Cu2HgO4 (space group Pbcm, no. 57) by r2SCAN → K_0 87 GPa
Bi2Mg8O11 (space group Aem2) by r²SCAN+U → K_0 107 GPa
Hf2Ni2Sn (space group P42/mnm, no. 136) by PBEsol → K_0 156 GPa
Pt5GaAs (space group P4/mmm, no. 123) by r2SCAN → K_0 216 GPa
BaLaGa3O7 (space group Cmm2, no. 35) by r2SCAN → K_0 105 GPa
CaHf7S12 (space group C2) by r2SCAN → K_0 79 GPa
Li7AlNb2O10 (space group P-1, no. 2) by r2SCAN → K_0 116 GPa
Zr3NiO (space group Cmcm, no. 63) by r2SCAN → K_0 162 GPa
Gd8Si4O19 (space group P1, no. 1) by r2SCAN → K_0 125 GPa
MnCo2Ni2Al5 (space group R-3m) by r2SCAN → K_0 158 GPa
WMo2Te6 (space group Cmcm, no. 63) by r²SCAN+rVV10 → K_0 40 GPa
BaPbCdF6 (space group P3m1, no. 156) by r²SCAN+U → K_0 73 GPa